DFT results

r2SCAN run on PbLi2O3 (C2/c), (010) face, 9.3 Å film finished: E_vac − E_VBM = 5.63 eV
r²SCAN+rVV10 run on VCsSe2 (C2/c), (001) face, 5.3 Å film finished: E_vac − E_VBM = 4.52 eV